First-principles data

wurtzite AlN (P6₃mc, no. 186), nearest-neighbor Hf(Al)–Ti(Al) pair, charge 0, spin 1, about C1 symmetry, nucleus: N with 2 Al at 1.82 to 1.85 Å, 1 Hf at 2.02 Å and 1 Ti at 2.02 Å, 2.02 Å from the atom with the most spin
functional: HSE06
principal ¹⁴N hyperfine value (smallest in size): -0.49 MHz
principal ¹⁴N hyperfine value (middle in size): -1.97 MHz
principal ¹⁴N hyperfine value (largest in size): -4.09 MHz
core-polarization part of the isotropic ¹⁴N hyperfine coupling: -0.45 MHz

beta-Si₃N₄, Ag(Si) center, charge -1, spin 1, about Cs symmetry, nucleus: N with 2 Si at 1.69 Å and 1 Ag at 2.03 Å, 2.03 Å from the atom with the most spin
functional: HSE06
principal ¹⁴N hyperfine value (smallest in size): 14.6 MHz
principal ¹⁴N hyperfine value (middle in size): 19.0 MHz
principal ¹⁴N hyperfine value (largest in size): 38.7 MHz
core-polarization part of the isotropic ¹⁴N hyperfine coupling: -9.01 MHz